Calculated properties

At the r2SCAN+rVV10 level, a surface F atom (bonded to Hf; 0.5 Å below the adsorbate-free surface's top heavy atom) beside intact adsorbed BuSH on monoclinic HfO2 (-111) surface after fluorination (18.3 × 10¹⁴ F atoms/cm²) (θ = 0.76 nm⁻²) (remark: the surface is metastable, as it has a lower form; a bond of the surface opens) shows a length of the F–Hf bond of 1.91 Å.